DFT results

formula, space group, functional, density of states within about 0.2 eV of the Fermi level [states/eV per atom], mean Fermi velocity [10⁵ m/s]
ordered HfGe0.5Sn0.5, P3m1, WC, 0.842, 4.836